compound  system  method  remark  mean electronic dielectric constant
monoclinic (P21/c) ZrO2 with Tb on 18.8% of the cation sites and compensating vacancies on 4.69% of the O sites  stress-free, one quasi-random Zr26Tb6O61 cell  HSE  not checked against measurements  4.32
Al/P co-substituted Pca2₁ Hf0.5Zr0.5O2 (Al on 3.12% of cation sites, P on 3.12% of cation sites)  no applied stress, one SQS realization with cell contents Hf15Zr15AlPO64  GGA-PBEsol  not checked against measurements  5.17
monoclinic P21/c HfO2 co-doped with Ca (6.25%) and Ta (12.5%) on the cation sublattice  no applied stress, one SQS realization with cell contents Hf26Ta4Ca2O64  HSE  not checked against measurements  4.31
tetragonal (P42/nmc) phase of Hf0.5Zr0.5O2 with cation-site Y on 3.12% of cation sites and anion-site F on 1.56% of anion sites  no applied stress, one SQS realization with cell contents Zr16Hf15YO63F  DFT-LDA  not checked against measurements  5.35
monoclinic (P21/c) ZrO2 with La on 12.5% of the cation sites and W on 6.25% of the cation sites  stress-free, one quasi-random Zr26La4W2O64 cell  DFT-LDA  not checked against measurements; the monoclinic phase is strongly distorted  5.35
monoclinic P21/c phase of HfO2 with 6.25% of its cations replaced by La, one adjacent cation plane after another along the c axis of the polar phase, and 1.56% of its O atoms removed for charge neutrality  Hf30La2O63 supercell, zero stress  r²SCAN  not checked against measurements  4.53
monoclinic (P21/c) ZrO2 with Mg on 6.25% of the cation sites and Mo on 6.25% of the cation sites  stress-free, one quasi-random Zr28Mg2Mo2O64 cell  HSE  not checked against measurements  4.60
monoclinic P21/c phase of ZrO2 with 6.25% of its cations replaced by Al, one adjacent cation plane after another along the c axis of the polar phase, and 1.56% of its O atoms removed for charge neutrality  Zr30Al2O63 supercell, zero stress  HSE  not checked against measurements  4.40